Calculations on CsGaTe<sub>2</sub> in C2/c with r2SCAN+rVV10 shifted to the HSE06 gap yield a calculated onset–gap separation (E<sub>onset</sub> − E<sub>gap</sub>) of 0.18 eV, a direct absorption onset at α = 10 μm⁻¹ of 2.91 eV, an optical absorption coefficient for vertical transitions at a wavelength of 589 nm of 0.00 per μm and a limiting efficiency of a 0.5-micrometre-thick solar cell based on the direct absorption spectrum of 12.2 %. With DFT-HSE06, we obtain for NaTlF<sub>4</sub> in P4/mmm a calculated E<sub>g</sub> (direct) of 4.11 eV, a calculated E<sub>g</sub>^SOC of 3.95 eV and a calculated spin-orbit-corrected direct band-gap energy of 4.05 eV. With DFT-r2SCAN, we obtain for Ca<sub>6</sub>Cu<sub>3</sub>N<sub>5</sub> in P4<sub>2</sub>mc a bulk-to-shear modulus ratio of 2.27, a longitudinal sound velocity v<sub>L</sub> of 5.94 km s⁻¹, a shear wave velocity of 3.13 km s⁻¹, a mean sound velocity v<sub>m</sub> of 3.50 km s⁻¹, a Debye temperature T<sub>D</sub> of 409 K and a minimum lattice thermal conductivity of 1.0 W/mK. With DFT-HSE06, we obtain for K2Na2Nd4Nb2O13 in C2/c (remark: 4f levels left out) a calculated band gap of 5.49 eV. With DFT-r2SCAN, we obtain for tetragonal Al2 Mn1 Ni2 Pt2 Ti1 in P-4m2 a ΔH<sub>f</sub> of -0.76 eV atom⁻¹. With DFT-r2SCAN, we obtain for V<sub>5</sub>Si<sub>3</sub> in I4/mcm a density of states at the Fermi energy of 0.58 per eV per atom. With r2SCAN+rVV10, we obtain for Cs2Ag2PaTe4 in C222 a largest sphere-integrated spin magnetic moment of 0.87 μB. With DFT-HSE06, we obtain for BaHf<sub>2</sub>F<sub>10</sub> in C2/c a calculated band gap of 9.09 eV. With DFT-r2SCAN, we obtain for HfTiP<sub>2</sub> in P6<sub>3</sub>mc an unscreened Drude plasma energy of 2.93 eV, a minimum unscreened ħω_p over polarizations of 2.19 eV, an energy of the lowest plasmon mode of 19.70 eV, a −ε′/ε″ (633 nm) of 0.13, a solar absorptivity of the opaque material of 46 % and a luminous transmittance of a 10 nm thick film of 29 %. Calculations on ZrRhPd<sub>2</sub> in P4/mmm with DFT-r2SCAN yield an average QTAIM charge of Zr of 1.78 e, an average QTAIM charge of Rh of -0.63 e and an average QTAIM charge of Pd of -0.57 e. Calculations on WMoTeS<sub>3</sub> in P3m1 with r2SCAN+rVV10 yield a ΔH<sub>f</sub> of -0.72 eV atom⁻¹. Calculations on monoclinic K<sub>3</sub>Co(CN)<sub>6</sub> with DFT-r2SCAN yield a stiffness coefficient c<sub>11</sub> of 24.0 GPa, a stiffness coefficient c<sub>12</sub> of 15.9 GPa, a stiffness coefficient c<sub>13</sub> of 12.7 GPa, a stiffness coefficient c<sub>22</sub> of 30.7 GPa, a stiffness coefficient c<sub>23</sub> of 13.1 GPa and a stiffness coefficient c<sub>33</sub> of 38.9 GPa. Calculations on Ba2Sr3Ga5Sn in P-6m2 with DFT-r2SCAN yield a density of states at the Fermi energy of 0.20 per eV per atom. Calculations on Ti5CoSn3 in P63/mcm with DFT-r2SCAN yield a site-resolved magnetic moment (Co) of 1.68 μB and a site-resolved magnetic moment (Sn) of 0.04 μB. Calculations on YMg<sub>2</sub>Co<sub>9</sub> in R-3m with DFT-r2SCAN yield a saturation magnetization of 1.02 T and a spin polarization at E<sub>F</sub> of -54 %. With DFT-r2SCAN, we obtain for MnNi<sub>14</sub>Zn in Amm2 an unsigned quadrupole coupling constant (QCC) of Zn of 1.37 MHz and a frequency of the uppermost Zn NQR line of 0.376 MHz.